clean, 2×1-reconstructed (001) face of silicon, band of the bend of SiH bonded to two Cl and Ge (the higher in wavenumber of 2 such; one mode per cell) at the reacting site after the step SiH2Cl2(g) → SiHCl2* + H* (at the two atoms of one dimer (bare Ge and bare Ge)), cell area 2.4 nm² / r²SCAN+rVV10 (remark: the product may have lower forms) / harm. freq.: 780 cm-1
amorphous SiO2 with 4.1 OH/nm², band of the antisymmetric C-H stretch of CH3 bonded to Si (4 modes per cell) at the reacting site after the step O-H* + SiMe3Cl → O-SiMe2Cl* + CH4, cell area 1.5 nm² / r²SCAN+rVV10 (remark: such values missed their lab check in r2SCAN+rVV10; one small patch, and a learned potential made the glass; the product may have lower forms) / intensity-weighted average harmonic wavenumber: 3112 cm-1 / Morse-estimated fundamental ν01: 2987 cm-1 / harmonic frequency with H replaced by D: 2302 cm-1
4H-SiC in #186, C-As pair (C(Si)–As(Si)), 4H polytype, charge +1, C1 symmetry, local vibrational mode: the 2nd highest of 6 found about its light atoms, mostly of atoms other than the defect's C, in a phonon gap / r²SCAN (remark: its lab check passed, but had no case like this; the defect has a further local mode, which wasn't calculated) / harm. freq.: 714 cm-1
aminated monoclinic HfO2(001), with 3.8 bridging NH2 and 3.8 bridging OH per nm², band of the bend of OH bonded to two Hf (the lower in wavenumber of 2 such; 4 modes per cell), cell area 1.1 nm² / rev-vdW-DF2 (remark: such values missed their lab check in r2SCAN+rVV10) / intensity-weighted average harmonic wavenumber: 846 cm-1
(0001) surface of β-Si3N4 bearing 6.0 NH2 and 6.0 NH per square nanometer, band of the N-H stretch of weakly hydrogen-bonded NH bonded to two Si (mixed with the antisymmetric N-H stretch of NH2 bonded to Hf and Si; one mode per cell) at the reacting site after the step N-H* + Hf(NEtMe)4 → N-Hf(NEtMe)3* + HNEtMe, cell area 1.5 nm² / rev-vdW-DF2 (remark: such values missed their lab check in r2SCAN+rVV10; the product may have lower forms) / harm. freq.: 3409 cm-1
hydroxyl-terminated α-Al2O3(0001) (15.3 μ-OH/nm²), band of the bend of OH bonded to two Al and Hf (the 3rd highest in wavenumber of 3 such; 2 modes per cell) at the reacting site after the step O-H* + Hf(OMe)4 → O-Hf(OMe)3* + MeOH, cell area 1.4 nm² / GGA-PBEsol (remark: such values missed their lab check in r2SCAN+rVV10; the product may have lower forms; less sure, as it couples to atoms that were held) / intensity-weighted average harmonic wavenumber: 806 cm-1